First-principles data

Crystal; Case; Functional; Remark; Interatomic distance between bonded Ta and H atoms [Å]
pristine Ta(110); "surface Ta atom (bonded to H and 10 Ta, and to Si of the adsorbate; 0.1 Å above the adsorbate-free surface's top heavy atom; Ta-Ta 2.77 to 3.61 Å, Ta-adsorbate Si 2.54 Å; one of 2 alike) beside reacted Si2H6 (split into H2Si2 (on Ta) and 4 × H (on Ta)), coverage 0.81 per nm²"; r2SCAN+rVV10; other products may be lower; 2.00